First-principles data

According to r2SCAN+D3(BJ), C$_{18}$H$_{18}$Cl$_2$N$_2$O$_2$ (P$\bar{1}$, no. 2) has a longest Cl bond length in the first coordination shell of 1.744 Å.
At the DFT-r2SCAN level, Ba$_2$SnTiO$_6$ (P4/mmm, no. 123) (relaxed from a Pmm2 structure) shows a volume per atom of 13.5 Å^3/atom.
At the DFT-PBEsol level, EuFCl (P4/nmm, no. 129) (under uniaxial strain of +1% in the [001] direction) shows a m$_e$* of 0.99 m0.
According to PBEsol+DMFT, Ta2TiWCo8 (P-4m2) (at 2 GPa) has a highest long-lived on-site d-electron moment in the paramagnetic (PM) phase of 0.322 Bohr magnetons, a maximum equal-time d-shell moment of 1.615 Bohr magnetons and a quasi-particle mass in units of the bare band mass of 1.434.
At the DFT-HSE06 level, Sr$_3$In$_3$Ge$_2$TaO$_{14}$ (P321, no. 150) shows a m$_e$* of 0.42 m0.
At the DFT-HSE06 level, Ba$_4$Zr$_3$O$_{10}$ (I4/mmm, no. 139) (under 4 GPa pressure) shows a calculated minimum direct band gap of 4.923 eV.
According to r2SCAN+D3(BJ), CaCuO$_2$ (P2$_1$/m, no. 11) has a calculated electronic band gap of 0.00 eV. When CaCuO2 (P4/mmm) is measured, the band gap is 1.5 eV.
According to PET-OMat-S (machine-learned potential), Co$_4$In$_3$Sn$_3$ (P2/c, no. 13) has a volume per atom of 17.9 Å^3/atom.
According to DFT-HSE06, Cr$_4$PtPdNi$_2$ (Cmmm, no. 65) (under 10 GPa pressure) has a volume per atom of 11.6 Å^3/atom.
According to optB88-vdW, GaVO4 (C2/m) has a calculated electronic band gap of 2.25 eV.
According to RPA@r2SCAN, YC$_{12}$ (Fm$\bar{3}$m, no. 225) has a formation energy per atom of 2.05 eV per atom.
According to LAK, SrPbMgH$_6$ (P3m1, no. 156) has a m$_e$* of 0.38 m0.
According to DFT-PBEsol, ordered Mg$_{0.2}$Zn$_{0.8}$Se$_{0.8}$Te$_{0.2}$ (Imm2, no. 44) (biaxially strained by -2.4% in the (001) plane) has a volume per atom of 23.7 Å^3/atom.
At the MVS level, 2H-YCuO$_2$ (P6$_3$/mmc, no. 194) (biaxially strained by -2.4% in the (10$\bar{1}$0) plane) (remark: doubtful) shows a harmonic mean of the directional hole effective masses of 1.707 m0.
According to SCAN+rVV10, PbRu2S6 (P-31m) has a volume per atom of 18.5 Å^3/atom.
At the DFT-r2SCAN level, tetragonal TiIr (uniaxially strained by +1.6% along [110], zero transverse strain) shows a mean nearest-neighbor separation of 2.703 Å, a shortest Ti–X distance (X in the first shell) of 2.703 Å and a longest Ti bond length in the first coordination shell of 2.943 Å.
At the DFT-PBEsol level, Ag2CdSnSe2Te2 (C2) (remark: doubtful: the gap is so narrow that the bands may be crossed or inverted) shows a calculated electronic band gap of 0.03 eV.
At the DFT-PBEsol level, Hf2ZrFe4Ge4 (Immm) shows a volume per atom of 14.7 Å^3/atom.
According to DFT-PBEsol, Y$_2$FeAu (P4/mmm, no. 123) (biaxially strained by -0.75% in the (001) plane) (remark: doubtful) has a mean density of states in a window of roughly ±0.2 eV centred on E$_F$ of 0.768 states/eV per atom, a spin polarization near the Fermi level of -6.44 %, a maximum local spin moment of 0.586 Bohr magnetons and an energy difference ΔE with respect to the unstrained lattice of -1.125 meV/atom.
According to DFT-r2SCAN, Pb$_5$SnS$_3$Te$_3$ (P3m1, no. 156) (uniaxially strained by +2.4% along [0001], zero transverse strain) has a m$_e$* of 0.20 m0.
At the PET-OMat-S (machine-learned potential) level, Rb4NaAgLi2Te4 (I-42m) shows an incompressibility of 18 GPa.
According to DFT-PBEsol, Pt3O4 (Pm-3n) (-0.5% uniaxial strain along [001]) (remark: doubtful) has a mean density of states in a window of roughly ±0.4 eV centred on E$_F$ of 0.668 states/eV per atom.
At the r2SCAN+rVV10 level, TiS3 (Cmcm) shows a calculated electronic band gap of 0.39 eV. When TiS3 (P21/m) is measured, the band gap is 1.3 eV.
At the DFT (LDA) level, tetragonal YNbO4 (I41/a) shows a calculated electronic band gap of 3.66 eV. In experiments on YNbO4 (C2/c), the optical gap is 4.3 eV (luminescence excitation spectrum).